InBi2Se4 [R-3m, rhombohedral] | LDA (remark: doubtful: it includes the strain energy of another functional's geometry) | energy of formation: -0.33 eV/atom
Mg2Pd [I4/mcm, tetragonal], (101) surface plane, film thickness 6.3 Å | r2SCAN+SOC (remark: doubtful) | density of states within about 0.2 eV of the Fermi level: 0.392 states/eV per atom
BaAg2HfSe4 [I222, orthorhombic], (100) surface plane, film thickness 10.0 Å | sX-LDA | electron affinity: 5.00 eV
Al7P2As5 [Imm2, orthorhombic], antimony-for-arsenic substitution (site 3 of 3), 1 of 10 replaced | CAM-B3LYP | calculated widest gap near the Fermi level: 4.580 eV | calculated gap between filled and empty levels: 4.580 eV